## Ge₂Si in Imm2
GFN1-xTB (tight binding) results
average volume per atom: 23.5 Å3/atom

## Ag₂CdSiS₄ in Pmn2₁, +2.4% biaxial strain in the (010) plane
DFT-r2SCAN results
remark: without LO-TO splitting
highest-frequency Γ mode without LO–TO splitting: 511 1/cm

## Mg2CdS2Se in Cmc21
PET-OMat-S (machine-learned potential) results
lowest Γ-point phonon frequency excluding acoustic modes (imaginary reported as negative): 50.69 1/cm

## NbAuAl₂ in P4/mmm, -2% biaxial strain in the (100) plane
DFT-PBEsol results
DOS within ~0.2 eV of E_F: 0.384 states/eV per atom
average Fermi velocity: 4.572 10⁵ m/s
strain energy per atom: 9.366 meV atom⁻¹
mean biaxial stress (tension positive): -4.688 GPa